La2O3(0001) (hexagonal, hydroxylated, 10.0 OH/nm²), surface O atom (bonded to 3 La, and to C of the adsorbate; 0.3 Å below the adsorbate-free surface's top heavy atom) beside intact adsorbed acetylacetone (enol), coverage 0.83 per nm²; r2SCAN+rVV10 (remark: one of several forms of this termination; the surface is metastable, as it has a lower form; at best metastable, as a reacted form is lower; a bond of the surface opens); shortest O–La bond length: 2.48 Å; max. O-La bond distance: 2.86 Å; substrate–adsorbate bond distance d(O–C): 1.40 Å